{"compound": "ThCo2B2C", "space_group": "I4/mmm", "method": "isotropic Eliashberg theory in PBEsol", "isotropic Eliashberg T_c [K]": 0.0}
{"compound": "cubic CsCaI3", "method": "DFT (r2SCAN)", "total magnetic moment per atom [μB per atom]": 0.00}
{"compound": "Tl2Ge2Te3", "space_group": "C2", "method": "DFT (r2SCAN)", "optical dielectric constant": 23.62}
{"compound": "AgIBr", "space_group": "P-1", "method": "r2SCAN, from the optical spectrum", "Drude plasma energy ħω_p [eV]": 3.30}
{"compound": "LiHo2Ni2B6", "space_group": "Cmmm", "method": "DFT (r2SCAN)", "ρ_calc [g/cm³]": 7.37, "energy relative to the most stable decomposition products [meV/atom]": 42, "DOS at E_F [per eV per atom]": 0.23}
{"compound": "PbS", "space_group": "C2/m", "method": "an optimally tuned hybrid (PBE-based, with a spin-orbit correction)", "calculated band gap indirectness (E_dir − E_g) from the optimally tuned hybrid [eV]": 0.00}
{"compound": "KNaSb2S4", "space_group": "C2", "method": "r2SCAN+rVV10", "atomic volume [Å^3/atom]": 26.3}
{"compound": "Sr4As2O", "space_group": "I4/mmm", "method": "DFT (r2SCAN)", "ε(0)": 36.2}